With harmonic transition-state theory on optB88-vdW//rev-vdW-DF2, we obtain for the reaction C2* → 2 C* on Si-terminated hexagonal MoSi2(10-11) (remark: the same calculation in rev-vdW-DF2 missed its lab check on barriers; the surface itself rearranges; a lower path, on which other bonds change too, may exist) a log10 of the forward rate coefficient in s⁻¹ at 200 °C of -8.7, a log10 of the forward rate coefficient in s⁻¹ at 300 °C of -4.8, a log10 of the forward rate coefficient in s⁻¹ at 400 °C of -2.0 and a log10 of the site-normalized backward rate constant in s⁻¹ at unit coverages, 300 °C of -9.6. With CCSD(T)//ωB97X-D3(BJ), we obtain for the gas-phase dissociation AlMeBr → AlBr + CH3 (remark: not checked against measurements) a BDE at 0 K of 1.43 eV. Calculations on the etch step *OH + *OH → *O + H2O(g) (H2O forming from OH and a neighbouring OH; once the site has reacted with 2 HF) on bare amorphous HfO2 surface (A = 1.19 nm² per surface cell) with transition-state theory on RPBE//r2SCAN+rVV10 (remark: not checked against measurements; one patch of a glass that a learned potential made; the initial surface may have a lower form; the products lie above the transition state) yield a log10(k [s⁻¹]) of the activated step at 25 °C of -12.5, a log10(k [s⁻¹]) of the activated step at 250 °C of -1.4 and a log10(k [s⁻¹]) of the activated step at 600 °C of 4.5. Calculations on a substitutional F impurity at the N site (F_N) in hexagonal gallium nitride (net spin moment: 1 μB for charge +1, 0 μB for charge 0) with DD-r2SCAN (remark: one charge is never the lowest (negative U); such barriers missed their lab check, and real ones can be far lower) yield a classical electron trapping barrier from configuration-coordinate potential energy curves, defect charge +1 before capture of 0.00 eV, a Marcus barrier for conduction-band electron capture by the +1 charge state of 0.01 eV, a classical barrier to hole trapping by the defect in charge state 0, from configuration-coordinate curves of 0.64 eV and a Marcus barrier height for hole trapping at the defect with charge 0 of 0.57 eV. With r2SCAN+rVV10//rev-vdW-DF2, we obtain for the sublimation Ti2(C6H12O2)2(dmae)4(s) → Ti2(C6H12O2)2(dmae)4(g) (C6H12O2 has SMILES CC(C)([O-])C(C)(C)[O-]) (molecular crystal, space group P-1, 1 formula unit per primitive cell) (remark: the same calculation in rev-vdW-DF2 missed its lab check on differences between like compounds) a static energy of sublimation ΔE_sub, phonons and molecular vibrations excluded of 190.4 kJ/mol and a sublimation enthalpy at 298 K, estimated as the static lattice energy magnitude minus 2RT of 185.4 kJ/mol. Calculations on the gas-phase reaction MgCp2(NHMe2) → MgCp2 + HNMe2 with r2SCAN-D4//PBE0-D3(BJ) (remark: not checked against measurements) yield a bond dissociation enthalpy at 298 K of 51.4 kJ/mol. With HSE06 on r2SCAN geometries, we obtain for an O atom (bonded to 2 In, 1 Ga and 1 Zn at 2.05 to 2.12 Å) in In-Ga-Zn oxide (amorphous, 3:1:1 metal atomic ratio) (pristine, quenched model 3) (remark: such values missed their lab check; a learned potential made the glass) a nuclear quadrupole coupling constant C_Q of ¹⁷O of 2.06 MHz. Calculations on an In atom (bonded to 5 O; 3.44 Å from the defect) at an O vacancy (charge 0; the missing O was bonded to 4 Zn; nearest metals Zn at 1.7 Å, Zn at 1.9 Å, Zn at 1.9 Å, Zn at 3.0 Å and In at 3.4 Å) in In-Ga-Zn oxide (amorphous, 1:1:4 metal atomic ratio) with r2SCAN meta-GGA (remark: not checked against measurements; a learned potential made the glass; with the core hole its sign may differ) yield an In 1s binding energy shift in the initial-state approximation, relative to the In mean in the pristine film of 0.03 eV and a ΔEB(In 1s, initial state) with respect to the same site in the defect-free cell of -0.03 eV. With collision theory for hard spheres 5 Å across, we obtain for the gas-phase oxidative addition RhCp + SiH2Cl2 → RhH(SiHCl2)Cp (remark: not checked against measurements; no saddle was found, and the real rate may be far lower; needs a change of spin, so may be far slower; may be far slower at low pressure) a log10 of the upper limit to the high-pressure rate constant (cm³ molecule⁻¹ s⁻¹) for the singlet pathway at 100 °C of -9.6, a log10 of the upper limit to the high-pressure rate constant (cm³ molecule⁻¹ s⁻¹) for the singlet pathway at 200 °C of -9.5, a log10 of the upper limit to the high-pressure rate constant (cm³ molecule⁻¹ s⁻¹) for the singlet pathway at 300 °C of -9.5 and a log10 of the upper limit to the high-pressure rate constant (cm³ molecule⁻¹ s⁻¹) for the singlet pathway at 400 °C of -9.4. With rev-vdW-DF2, we obtain for the reaction CHCH(CH)O* + O* → CHCH(C)O* + OH* on Ir(211) a length of the breaking C-H bond in the transition state of 1.38 Å, a forming H-O bond distance at the TS of 1.25 Å, a ν‡ (magnitude of the imaginary frequency, fixed slab) of 1556 cm-1, a net atomic Bader charges summed over the adsorbate in the transition state of -1.34 e and a ZPE difference between transition state and initial state of -0.15 eV. Calculations on the initial uptake of bis(2,4-dimethylpentadienyl)ruthenium after the inhibitor aniline (100 Pa; a layer with a one-molecule gap in each cell wherever it stays) on bare Ru(0001) vs. a-SiO2 (4.1 OH/nm²) (10 Pa precursor partial pressure) with transition-state theory on optB88-vdW//r2SCAN+rVV10 (no better than guessing on published processes) (remark: r2SCAN+rVV10 missed its lab check on sticking probabilities; first steps on ideal surfaces, not a film's selectivity; one patch of a glass that a learned potential made; the slab has a lower form; this approach missed its lab check on selectivity; uptake on Ru(0001) may be too high; uptake on SiO2 is rough) yield a lg of the substrate-to-substrate uptake rate ratio, Ru(0001) divided by SiO2, T = 250 °C of 4.6 and a lg of the substrate-to-substrate uptake rate ratio, Ru(0001) divided by SiO2, T = 350 °C of 4.3. Calculations on amorphous indium zinc oxide (In:Zn = 1:1 in atomic ratio) with interstitial hydrogen (mean across samples) with HSE06 + transition-state theory with r2SCAN prefactors (remark: a learned potential made the glass; the activation energy is too high, to judge by measurements) yield a log D (base 10, D in cm²/s) for the +1 charge state at 100 °C of -17.3, a log D (base 10, D in cm²/s) for the +1 charge state at 200 °C of -14.0, a log D (base 10, D in cm²/s) for the +1 charge state at 300 °C of -11.8 and a log D (base 10, D in cm²/s) for the +1 charge state at 400 °C of -10.3. Calculations on gaseous HfCp2 (name: bis(cyclopentadienyl)hafnium) with r2SCAN-D4//ωB97X-D3(BJ) (remark: not checked against measurements; a ground state's spin is unsure; more diffuse functions might bind the anion more) yield an electron affinity E(optimized neutral) − E(optimized anion) of 0.37 eV. Calculations on a surface Al atom (bonded to 4 O; 3.0 Å below the adsorbate-free surface's top heavy atom) beside reacted W(NtBu)2(NMe2)2 (turned into C12H31N4W (with H from the slab, on O)) on a-Al2O3 with OH coverage of 7.2 nm⁻² (surface coverage 0.45 nm⁻²) with HSE06 ΔSCF on r2SCAN+rVV10 geometries (remark: its lab check passed, but had no case like this; one small patch, and a learned potential made the glass; the surface is metastable, as it has a lower form; other products may be lower) yield an Al 2p3/2 binding energy shift relative to the substrate peak of 0.16 eV. Calculations on Mo(CO)6 adsorbed on a full inhibitor layer of butanoic acid (bound by nPrCOOH + NH2* → C4H7O2* + NH3; 4.3 per nm²), less one molecule per cell, on amorphous Si3N4 surface with 4.3 NH2 nm⁻² and 4.3 NH nm⁻² (slab cell with a surface area of 1.16 nm²) with r2SCAN+rVV10 (remark: not checked against measurements; one patch of a glass that a learned potential made; the slab has a lower form) yield a molecular E_ads, negative for exothermic adsorption of -0.65 eV. Calculations on the reaction Mo(cht)(CO)3 → Mo(cht)(CO)3* (between the inhibitors; Mo(cht)(CO)3 = tricarbonyl(cycloheptatriene)molybdenum) at a full inhibitor layer of bis(dimethylamino)dimethylsilane (bound by SiMe2(NMe2)2 → SiC6H17N2* + ½ H2; 2.0 per nm²) on clean Mo(110) (slab cell with a surface area of 1.54 nm²) with r2SCAN+rVV10 (remark: not checked against measurements; the inhibitors move aside, over an unknown barrier; the top may be a constrained point on the way into the layer) yield a transition-state energy relative to the separated reactants of 0.32 eV and an activation energy Ea referenced to the adsorbed state of 1.05 eV. Calculations on the reaction OH(surface) + HCl(g) → Cl(surface) + H2O(g) on AlN(10-10), with one OH on each top Al and one H on each top N, after replacing 4.3 OH per nm² by Cl (A = 0.93 nm² per surface cell) with HSE06//r2SCAN+rVV10 (remark: not checked against measurements; the starting surface has a lower form) yield an average reaction energy from zero to this coverage of -0.10 eV and a coverage-averaged reaction energy, 2.2 nm⁻² → this coverage of -0.04 eV. Calculations on the isolated neutral Rb–Te diatomic system (state: lowest found, energy reference: free atoms) with scalar-relativistic r2SCAN (remark: not checked against measurements) yield an interaction energy at a separation of 0.7 Å of 975.6 eV, an interaction energy at a separation of 0.8 Å of 592.9 eV, an interaction energy at a separation of 0.9 Å of 372.8 eV, an interaction energy at a separation of 1 Å of 244.8 eV, an interaction energy at a separation of 1.1 Å of 166.3 eV and an interaction energy at a separation of 1.2 Å of 115.1 eV. With r2SCAN meta-GGA, we obtain for a substitutional N impurity at the O site complexed with a substitutional Mg impurity at the Al site (N_O–Mg_Al) in rhombohedral perovskite LAO (defect charge +3, C1 point symmetry) (remark: the defect has a further local mode, which wasn't calculated) a mean separation of the defect's nitrogen atom from 2 neighbouring oxygen atoms of 1.356 Å and a net μ_spin of 1 Bohr magnetons. With r2SCAN+rVV10, we obtain for Ga(NEt2)3 adsorbed on α-cristobalite SiO2(101) with 4.9 single silanols per nm² (intact molecule, surface coverage 0.61 nm^-2) (remark: at best metastable, as a reacted form is lower in r2SCAN+rVV10) a shortest H-bond distance r(H···N), surface O-H donor of 1.70 Å, a largest Ga-N bond length change, adsorbed minus free molecule of 0.041 Å, a largest C-N bond length change, adsorbed minus free molecule of 0.022 Å and a largest C-H bond length change, adsorbed minus free molecule of -0.010 Å. With ωB97M-V//ωB97X-D3(BJ), we obtain for the gas-phase ion-pair formation e⁻ + Se(vinyl) → Se⁻ + C2H3⁺ + e⁻ (remark: not checked against measurements) a reaction threshold energy from thermochemistry at 0 K of 9.67 eV. With DD-PBE0 on HSE06 geometries, we obtain for H at an interstitial site complexed with a substitutional C impurity at the O site (H_i–C_O) in HZO in Pc (polar orthorhombic phase, Hf and Zr in alternate (001) planes, charge 0, spin 1/2, on the O site with 2 Hf and 1 Zr at a mean 2.11 Å, about C1 symmetry, nucleus: Zr with 6 O at 2.05 to 2.29 Å and 1 C at 2.30 Å, 2.3 Å from the atom with the most spin) (remark: this charge is never the stable one; the isotropic part lacks core polarization) a b(⁹¹Zr) (axial hf coupling, A∥ = a + 2b) of -9.56 MHz. Calculations on a Zn atom (bonded to 4 O at 1.88 to 2.11 Å) in a-InGaZnO4 (cooling rate 270 K/ps) (pristine, quenched model 7) with r2SCAN meta-GGA (remark: such values missed their lab check; a learned potential made the glass) yield a ⁶⁷Zn quadrupole coupling C_Q (eQV_zz/h) of 24.4 MHz and an electric field gradient asymmetry parameter of 0.68. Calculations on Cu on Si's site in 4H-SiC in P63mc (4H polytype, charge 0, spin 3/2, on the hexagonal site of Si, about C3v symmetry, nucleus: C with 4 Si at 1.88 to 1.89 Å, 4.76 Å from the atom with the most spin, mean of 6 alike) with HSE06 hybrid DFT yield a smallest-magnitude principal value of the ¹³C hyperfine tensor of 1.85 MHz, an intermediate-magnitude principal value of the ¹³C hyperfine tensor of 1.98 MHz, a largest-magnitude principal component of the carbon-13 HFC tensor of 6.55 MHz and a core-polarization correction to the ¹³C Fermi-contact hyperfine coupling of -1.62 MHz. Calculations on the step in which adsorbed OCHNCHO and adsorbed O react to give adsorbed OCHNCO and adsorbed OH on Cu(111) with rev-vdW-DF2 (remark: not checked against measurements) yield a reaction energy with each species adsorbed separately of 0.37 eV. With rev-vdW-DF2, we obtain for CH3OH adsorbed at the Ru/Si-terminated (110) face of CsCl-type RuSi (remark: this method missed its lab check) an E_ads (negative if bound) of -0.59 eV and a ΔEf (vs. CH4(g), H2O(g), H2(g)) of 0.59 eV. Calculations on Cu4RbS3 in P4/mmm (DFT-r2SCAN optimised crystal structure) with LAK + Boltzmann transport with a constant mean free path (remark: not checked against measurements) yield an orbital MR (B ⊥ I, Bλ = 100 T nm, three-axis average) of 0.65 %, an orbital MR (B ⊥ I, Bλ = 1000 T nm, three-axis average) of 23 %, an ordinary (orbital) longitudinal magnetoresistance averaged over three axes at a field–mean-free-path product of 100 T nm of 0.14 % and an ordinary (orbital) longitudinal magnetoresistance averaged over three axes at a field–mean-free-path product of 1000 T nm of 2.1 %. Calculations on ruthenium aluminide in Pm-3m (compressed along the [111] axis, cell otherwise free to relax) with r2SCAN meta-GGA (remark: past the first instability in r2SCAN) yield a minimum Christoffel stiffness over all directions and polarizations (12% strain in compression) of 52.8 GPa, a minimum Christoffel stiffness over all directions and polarizations (20% strain in compression) of -62.9 GPa and a minimum Christoffel stiffness over all directions and polarizations (30% strain in compression) of -332.9 GPa. Calculations on N2H4 adsorbed on Rh(111) with a precoverage of 4.0 NH nm⁻² (lateral cell area: 1.01 nm²) with rev-vdW-DF2 yield an adsorbate net charge from Bader charge analysis of 0.18 e, an adsorption-induced work function shift Δφ of -0.30 eV and a highest harmonic vibrational frequency of the adsorbate of 3381 cm-1. Calculations on SiI2CH3* → CH3* + SiI2* on TiSi(210) (Si-term., b < c < a) with RPBE//rev-vdW-DF2 (remark: further bonds break past the saddle) yield a forward barrier Ea,fwd, referenced to the adsorbed reactant of 2.07 eV. Calculations on an O atom (bonded to 4 In; 3.43 Å from the defect) at interstitial H (charge +1; as a hydroxyl; nearest metals In at 2.6 Å, In at 2.7 Å, In at 2.8 Å, In at 2.9 Å and In at 3.1 Å) in amorphous-phase In2O3 with LAK on r2SCAN geometries (remark: such values missed their lab check; a learned potential made the glass) yield a nuclear quadrupole coupling constant C_Q of ¹⁷O of 1.90 MHz. Calculations on the reaction HfCp(OMe)3 → C8H13HfO3* + H* (by C-H scission; HfCp(OMe)3 = (cyclopentadienyl)trimethoxohafnium) at a full inhibitor layer of aniline (bound by aniline → C6H6N* + ½ H2; 1.9 per nm²) on clean Ru(0001) (1.57 nm² periodic slab, gas held at 10 Pa) with transition-state theory on optB88-vdW//r2SCAN+rVV10 (remark: not checked against measurements; with estimated vibrations) yield an Arrhenius Ea of the reaction from the adsorbed state at 250 °C of 0.65 eV, a log10 k_fwd (k_fwd in s⁻¹, adsorbed reactant) at 250 °C of 6.8, a common logarithm of the rate coefficient for the reverse process (per second) at 250 °C of 5.4 and a log10 of the reactive sticking probability at 250 °C of -5.3.